DFT results

crystal & system & functional & remark & result \\
\hline
hydroxylated hexagonal La2O3(0001) surface at a coverage of 10.0 OH nm⁻² & surface O atom (bonded to 2 La, and to Ti of the adsorbate; 0.1 Å below the adsorbate-free surface's top heavy atom) beside the adsorbed product of the step O-H* + Ti(NMe2)4 → O-Ti(NMe2)3* + HNMe2, coverage 0.83 per nm² & r2SCAN ΔSCF on r2SCAN+rVV10 geometries & its lab check passed, but had no case like this; one of several forms of this termination; the surface is metastable, as it has a lower form; the substrate's O line converged slowly; the product may have lower forms & initial-state part of the O 1s shift (relative to the substrate's own line) 0.69 eV \\
a-HfO2 on monolayer WS2 & O atom (bonded to 2 Hf at 1.92 to 1.98 Å with an angle of 116°; 2.4 Å from the defect's centre; 1.2 Å into the amorphous HfO2 from the interface) at an O vacancy (charge +1; spin moment 1 μB; 3.2 Å into the amorphous HfO2 from the interface) in a stack & PBEsol ΔSCF on HSE06+D3(BJ) geometries & atoms' shifts narrowly missed their lab check; one small model of the interface & initial-state part of the O 1s shift (relative to the same atom without the defect) 0.51 eV; final-state (screening) part of the O 1s shift (relative to the same atom without the defect) 0.01 eV \\
(-111)-oriented monoclinic HfO2 after surface hydroxylation (2.3 × 10¹⁴ terminal and 2.3 × 10¹⁴ bridging OH groups/cm²) & O atom (in C5CrO5; bonded to C; O-C 1.14 Å; one of 2 alike) of the adsorbed product of the step Cr(CO)6 → Cr(CO)5* + CO, coverage 0.76 per nm² & r2SCAN ΔSCF on r2SCAN+rVV10 geometries & its lab check passed, but had no case like this; the product may have lower forms & initial-state part of the O 1s shift (relative to the substrate's own line) 2.83 eV \\
bare InP (110) substrate & O atom (in O3Ru; bonded to Ru, and to In of the surface) of reacted RuO4 (split into O3Ru (on In and P) and O (on In and P)), coverage 0.68 per nm² & r2SCAN ΔSCF on r2SCAN+rVV10 geometries & not checked against measurements; other products may be lower & initial-state part of the O 1s shift (relative to O bonded to Ru in gaseous RuO4) -1.52 eV \\